{"compound": "GaAlPAs", "space_group": "R3m, rhombohedral", "system": "-0.5% biaxial strain in the (11-20) plane", "method": "DFT (PBEsol)", "lowest optical phonon frequency at Γ (imaginary shown as negative) [cm⁻¹]": 77.91}
{"compound": "HfZrTiO6", "space_group": "P3m1, trigonal", "method": "MACE-MPA-0 (machine-learned potential)", "lowest optical phonon frequency at Γ (imaginary shown as negative) [cm⁻¹]": -90.13}
{"compound": "PbSnBr6", "space_group": "R3, rhombohedral", "method": "PET-OMat-S+D3(BJ) (machine-learned potential)", "lowest optical phonon frequency at Γ (imaginary shown as negative) [cm⁻¹]": 30.77}
{"compound": "zinc selenide", "system": "-4.5% biaxial strain in the (001) plane, other dimensions held", "lab value": "unstrained ZnSe (F-43m): refractive index 2.41 (mid-infrared); unstrained ZnSe (zincblende, F-43m): electronic permittivity 6.1", "method": "DFT (PBE)", "lowest optical phonon frequency at Γ (imaginary shown as negative) [cm⁻¹]": 225.9, "ε∞ (isotropic average)": 7.157, "mean long-wavelength refractive index": 2.675}